{"compound": "amorphous SiO2 surface carrying 4.1 × 10¹⁴ OH/cm²", "system": "band of the O-H stretch of hydrogen-bonded OH bonded to Si (the highest in wavenumber of 3 such; one mode per cell) at the reacting site after the step O-H* + SiMe3(OEt) → O-SiMe2(OEt)* + CH4, 1.5 nm² cell", "method": "PBEsol", "remark": "one small patch, and a learned potential made the glass; the product may have lower forms", "mean length of the stretching bonds [Å]": 1.003}